Calculated properties

Within DD-PBE0 on HSE06 geometries, the (Va_O + Nb_Hf) complex in monoclinic HfO2 (#14) (charge -1, spin 1, on the O site with 4 Hf at a mean 2.20 Å, about C1 symmetry, nucleus: Hf with 6 O at 2.07 to 2.20 Å, 3.27 Å from the atom with the most spin) (remark: hardly checked against measurements for such a metal; the isotropic part lacks core polarization) is found to have an isotropic hyperfine coupling constant of ¹⁷⁷Hf of -9.82 MHz and a ¹⁷⁷Hf anisotropic hyperfine parameter b (A∥ = a + 2b) of 1.17 MHz.

N on O's site next to Sc on Hf's site in HfZrO4 (Pc) (polar orthorhombic phase, Hf and Zr in alternate (001) planes, charge +3, spin 1/2, on the O site with 2 Hf and 1 Zr at a mean 2.11 Å, about C1 symmetry, nucleus: Hf with 6 O at 2.05 to 2.23 Å and 1 N at 2.30 Å, 2.3 Å from the atom with the most spin) was studied in DD-PBE0 on HSE06 geometries (remark: the isotropic part lacks core polarization), where its isotropic hyperfine coupling constant of ¹⁷⁷Hf equals -8.08 MHz and its ¹⁷⁷Hf anisotropic hyperfine parameter b (A∥ = a + 2b) equals 0.80 MHz.